Task: estimate the PBEsol result for ordered In0.5Ga0.5BN2 (I-4, #82).
Answer: theoretical bandgap energy 2.7 eV

Q: What does PBEsol give for Hf2TiN3 (P-3m1, #164) (fixed Hf2TiC3 cell)?
A: The ρλ along the c-axis is 9.447 10⁻¹⁶ Ω m².